Calculated properties

formula, space group, system, method, result
Ti16Ge24Si8F, No. 1, NSP calculation, DFT (r2SCAN), formation energy -0.4 eV per atom
MoTe7S8O32, No. 1, NSP calculation, DFT (r2SCAN), volume 16 Å³ per atom
Rh-Ga compound RhGa5, No. 140, -, DFT (r2SCAN), bulk modulus 97 GPa
monoclinic Rb2KYF6, -, -, DFT (r2SCAN), calculated band gap 7.3 eV